DFT results

Calculations on Fe10Er9Ge10 [Immm] with r2SCAN yield a volume of 18 Å³ per atom.
With r2SCAN+rVV10 shifted to the HSE06 gap, we obtain for AlGaAg2Te4 [I-4] a refractive index in the long-wavelength limit of 2.87, an electronic contribution to the dielectric constant of 8.25, a refractive index at 589 nm of 3.41, an optical anisotropy Δn in the long-wavelength limit of 0.017, a 589 nm birefringence of 0.021 and a lowest photon energy with direct absorption coefficient α_dir ≥ 1 μm⁻¹ of 1.81 eV.
Calculations on C10H12CoN2O8S2 [C2/c] with r2SCAN+rVV10 yield a spin splitting between the valence band edges of 0.60 eV and an opposite-spin conduction band edge above the CBM of 0.62 eV.
With r2SCAN+rVV10 shifted to the HSE06 gap, we obtain for C14H13PS [P21] a refractive index in the long-wavelength limit of 1.83, an electronic contribution to the dielectric constant of 3.37, a refractive index at 589 nm of 1.89, an optical anisotropy Δn in the long-wavelength limit of 0.138, a 589 nm birefringence of 0.155 and an Abbe number of 23.
Calculations on La4PSe3 [Cmmm] with r2SCAN+rVV10 yield a ρ × λ (worst axis) of 23.0 ×10⁻¹⁶ Ω m².
With r2SCAN, we obtain for Pt12Fe3W [P4/mmm] a density of states at the Fermi level with spin-orbit coupling of 0.62 per eV per atom and a cohesion energy calculated with SO coupling of 5.46 eV atom⁻¹.
Calculations on Li2NpSnBr8 [P-1] with r2SCAN+rVV10 shifted to the HSE06 gap yield a real part of the refractive index at 589 nm with the electric field 27° off the b axis of 2.01, a n(589 nm) at 29° from the a axis of 2.16 and a principal index of refraction at λ = 589 nm with vibration direction 5° from c of 2.24.
Calculations on BiBa2CsO5 [Immm] with r2SCAN yield a V_zz at the Cs nucleus of 18.1 ×10²¹ V/m², an electric field gradient asymmetry η at the cesium nucleus of 0.32, an absolute value of the nuclear quadrupole coupling constant of cesium of 1.50 MHz, a highest nuclear quadrupole resonance frequency of cesium of 0.319 MHz, a V_zz at the Ba nucleus of 7.60 ×10²¹ V/m² and an electric field gradient asymmetry η at the barium nucleus of 0.68.
Calculations on Pd3Ca3Ge [Cmcm] with r2SCAN yield a Ca 3d contribution to N(E_F) in states per eV per Ca atom of 0.41, a Pd 4d contribution to N(E_F) in states per eV per Pd atom of 0.26, a Ge 4s contribution to N(E_F) in states per eV per Ge atom of 0.077 and a Ge 4p contribution to N(E_F) in states per eV per Ge atom of 0.78.
Calculations on RhAgBa2O6 [I4/m] with r2SCAN yield a ⟨V_Bader⟩(Ag) of 13.9 Å³, a ⟨V_Bader⟩(Ba) of 22.0 Å³, a ⟨V_Bader⟩(Rh) of 9.7 Å³ and a ⟨V_Bader⟩(O) of 12.4 Å³.
With r2SCAN, we obtain for Pt4Ca2GeSi3 [P-4m2] a L* value of 83, a colour parameter a* of 0.00, a CIELAB yellow-blue coordinate b* of 13 and a CIELAB chroma C* of 13.
Calculations on IrZnMg2O6 [R3] with r2SCAN yield an E_hull of 38 meV per atom, a crystal binding energy relative to isolated atoms of 4.70 eV atom⁻¹, a ρ_calc of 6.36 g/cm3 and a formation enthalpy with spin-orbit coupling of -1.798 eV atom⁻¹.